DFT-r2SCAN predicts that ZnRh2O5 in Pmn21 has a D_calc of 6.84 g/cm³, a decomposition energy (negative if stable) of 43 meV per atom, a cohesive energy (E_coh) of 4.40 eV atom⁻¹ and a DOS at EF of 0.22 per eV per atom. DFT-r2SCAN gives TiBe12 in I4/mmm a D_calc of 2.33 g/cm³, a decomposition energy (negative if stable) of -2 meV per atom, a cohesive energy (E_coh) of 4.02 eV atom⁻¹ and a DOS at EF of 0.22 per eV per atom. As measured, it has a density of 2.28 g/cm³ (ceramic). DFT-r2SCAN gives WAlO4 in C2/m a D_calc of 7.69 g/cm³, a decomposition energy (negative if stable) of -16 meV per atom and a cohesive energy (E_coh) of 6.53 eV atom⁻¹. Experiment gives it a density of 7.69 g/cm³ (single crystal). r²SCAN+U+rVV10 predicts that IrZnCl5 in C2/c (no spin) has a D_calc of 4.83 g/cm³.